Computed values

SrAu2P (I-4m2), (100) surface, 6.5 Å film by r²SCAN → work function 3.6 eV